Compound & Symmetry & System & experiment & Theory & Remark & Result \\
\hline
PdRh₂Se₄ & C2/m, no. 12 & - & - & r2SCAN & - & crystallographic density Dx 7.73 g/cm^3; energy relative to competing phases 47 meV/atom; E_coh per atom 4.01 eV atom⁻¹; total DOS at the Fermi energy 0.52 per eV per atom \\
(011)-oriented NbRb₃Se₂Te₂ surface & Pnma, no. 62 & - & - & r2SCAN+rVV10 & - & specific surface energy 0.27 J/m² \\
ZrWMoO₈ (zirconium tungsten molybdate) & P3m1, no. 156 & (011̄1) surface plane & - & r2SCAN+D4 & - & specific surface energy 0.61 J/m² \\
LaAlTeO6 & P312 & (10-11) surface & - & r2SCAN & may be polar & specific surface energy 1.35 J/m² \\
(0001)-oriented Co₄NaO₈ surface & R3̄m, no. 166 & - & - & r2SCAN & - & specific surface energy 0.31 J/m² \\
Nd2MnGaO6 & P21/c & - & - & r2SCAN & - & first-step weight loss due to O₂ release 4.7 % \\
CdSb₂ & I4₁22, no. 98 & Zn interstitial & - & a hydrogen-like model (on r2SCAN+rVV10's band mass) & a hydrogen-like estimate & donor energy level below the bottom of the conduction band 0.00 eV; deepest defect level measured from the nearest band edge 0.02 eV \\
MgS₃Zn₂ & Cmc2₁, no. 36 & S monovacancy & - & the study of a defect (r2SCAN, against HSE06's band edges) & - & defect formation enthalpy at mid-gap EF under the growth conditions most favourable to the defect 2.23 eV \\
(0001)-oriented PdSb₃Zr₅ surface & P6₃/mcm, no. 193 & - & - & r2SCAN & - & specific surface energy 1.41 J/m² \\
(110)-oriented GdIn surface & P4/mmm, no. 123 & - & - & r2SCAN & on (110), nearest to Gd and In & kinetic barrier to dissociation of surface-bound H₂O with the r2SCAN meta-GGA 0.61 eV; DFT-r2SCAN transition-state energy for bond cleavage in H₂O -0.26 eV \\
(131)-oriented GeLaZn₃ surface & Cmcm, no. 63 & - & - & r2SCAN & - & specific surface energy 1.05 J/m² \\
Mg2CdSeS2 & Cmc21 & interstitial Br & - & r2SCAN+rVV10, against HSE06's band edges & - & donor energy level below the bottom of the conduction band 1.29 eV; acceptor ionisation energy (EA − EV) 2.15 eV; deepest defect level measured from the nearest band edge 1.29 eV \\
CuNd₂RbS₄ & Cmcm, no. 63 & - & - & r2SCAN+rVV10, without spin-orbit coupling, at 300 K & - & electron effective mass for density of states calculations 0.83 m_0; m*_DOS,h 1.79 m_0 \\
(110)-oriented cubic aluminum arsenide surface & - & - & - & band alignment (HSE06, as a correction to r2SCAN+rVV10) & - & CBM energy above the H⁺/H₂ level at pH 7 (HSE06) 0.32 eV; depth of the valence band edge below the water oxidation level at pH 7 with the HSE06 hybrid functional 0.53 eV; limiting overpotential available for splitting neutral water on the most stable crystal face at the HSE06 level 0.32 eV \\
(101̄2)-oriented dhcp lanthanum surface & P6₃/mmc, no. 194 & - & La (α, hexagonal, P63/mmc): work function 3.5 eV & r2SCAN+rVV10 & - & work function φ 3.01 eV \\
LiN₃Ta₂ & Immm, no. 71 & - & - & r2SCAN & - & crystallographic density Dx 11.42 g/cm^3; energy relative to competing phases 45 meV/atom; E_coh per atom 6.61 eV atom⁻¹; total DOS at the Fermi energy 0.26 per eV per atom \\
Al₂Fe₅Ge & I4/mmm, no. 139 & - & - & r2SCAN & - & calculated band gap Eg 0.00 eV \\
(101)-oriented Ho₂InSe surface & Cmcm, no. 63 & - & - & r2SCAN & - & specific surface energy 0.75 J/m² \\
Mg₃NiY & Cmcm, no. 63 & - & - & r2SCAN+rVV10 & - & modulus of elasticity in shear 26 GPa; elastic modulus 67 GPa \\
I₆MnSn₂ & P3̄1m, no. 162 & - & - & optB88-vdW & - & heat of formation -0.50 eV atom⁻¹ \\
AlAsS₂Zn₂ & P3m1, no. 156 & - & - & r2SCAN & - & heat of formation -0.85 eV atom⁻¹ \\
FeAs & P63/mmc & - & - & r2SCAN & - & net magnetic moment μ 0.00 Bohr magnetons per atom \\
AsSZr & P4/nmm, no. 129 & - & - & r2SCAN+rVV10 & - & crystallographic density Dx 6.02 g/cm^3; energy relative to competing phases 124 meV/atom; E_coh per atom 5.36 eV atom⁻¹; total DOS at the Fermi energy 0.40 per eV per atom \\
AlPrTc & Imma, no. 74 & - & - & r2SCAN & 4f moments left out & net magnetic moment μ 0.00 Bohr magnetons per atom \\
PdAuSn2 & P-3m1 & (11-20) surface & - & RPBE & - & specific surface energy 0.62 J/m² \\
Al₆Lu₁₇O₃₆Tc & P1, no. 1 & - & - & r2SCAN & - & crystallographic density Dx 8.60 g/cm^3; energy relative to competing phases 63 meV/atom; E_coh per atom 6.97 eV atom⁻¹ \\
Ni₂SiO₄ (nickel(II) orthosilicate) & Fd3̄m, no. 227 & (100) surface plane & - & r2SCAN+U+rVV10 & - & specific surface energy 1.91 J/m² \\
(103)-oriented SSi₂Th₃ surface & Immm, no. 71 & - & - & r2SCAN & - & specific surface energy 0.94 J/m² \\
(110)-oriented C₇PtSi₄V₂₀ surface & Cmm2, no. 35 & - & - & r2SCAN & - & specific surface energy 2.58 J/m² \\
NaPd₃Si₂ & Imm2, no. 44 & neutral Pd monovacancy & - & r2SCAN & - & vacancy-induced change in total magnetic moment 0.00 Bohr magnetons \\
FeIrO₄ & Cmmm, no. 65 & - & - & r2SCAN & - & K0 216 GPa \\
(011̄2)-oriented ordered TbSe₀.₅S₀.₅ surface & R3m, no. 160 & - & - & r2SCAN & - & NH₃ adsorption energy ΔE_ads in the molecular state from r2SCAN -1.02 eV \\